Simulation summary

According to r²SCAN+rVV10, a surface Ti atom (bonded to 5 N, and to I of the adsorbate; 0.1 Å below the adsorbate-free surface's top heavy atom; one of 4 alike) beside intact adsorbed HfI4 on bare TiN(100) (coverage 0.86 per nm²) has a minimum bond distance r_min(Ti–N) of 2.05 Å, a maximum bond distance r_max(Ti–N) of 2.23 Å and a Ti–I bond length to the adsorbate of 2.98 Å.